With HSE06 at r2SCAN's lattice, we obtain for a pair made of a carbon-for-silicon substitution and a phosphorus-for-silicon substitution in low quartz (SiO2) (charge +1, C1 symmetry, local vibrational mode: the 2nd highest of 4) (remark: its lab check passed, but had no case like this) a harmonic wavenumber of 1550 cm-1.

With r2SCAN+rVV10, we obtain for a gain peak (mostly the Si-H stretch of SiH bonded to three Si) in the infrared difference spectrum (after less before, reacting groups only, field normal to the surface, 20 cm-1 line width) of the step AsH3(g) → AsH2* + H* (at the two atoms of one dimer (bare Si and bare Si)) on Si(001)-2×1 surface without adsorbates (2.4 nm² cell) (remark: the product may have lower forms) a harmonic wavenumber of 2164 cm-1.

Calculations on a pair made of an aluminum-for-silicon substitution and a carbon-for-silicon substitution in β-Si3N4 (charge 0, C1 symmetry, local vibrational mode: the 2nd highest of 3) with HSE06 at r2SCAN's lattice yield a harmonic wavenumber of 1260 cm-1.

Calculations on interstitial carbon in baddeleyite-type HfO2 (charge +2, C1 symmetry, local vibrational mode: the highest of 3) with PBEsol at r2SCAN's lattice (remark: its lab check passed, but had no case like this) yield a harmonic wavenumber of 1251 cm-1.

Calculations on a pair made of a hafnium-for-aluminum substitution and interstitial hydrogen in α-Al2O3 (charge -2, C1 symmetry, local vibrational mode: the 2nd highest of 3) with DFT-r2SCAN yield a harmonic wavenumber of 1759 cm-1 and a harmonic wavenumber (D in place of the defect's H) of 1261 cm-1.